Simulation summary

Formula, Symmetry, Case, Method, Remark, IP [eV]
CdCo2F6, No. 162, "(10-10) surface plane, t_film = 17.9 Å", HSEsol, "doubtful: the cells may be in different spin or electronic states, so their differences needn't come from the stated change", 6.70
KAuCl2, C2/m, "(100) surface, 8.1 Å film", HISS+SOC, -, 7.60
Mo4TeSe2S5, -, sheet, WC, doubtful, 5.39
KCoCl3, No. 194, "(10-10) surface plane, t_film = 17.7 Å", r²SCAN, -, 5.45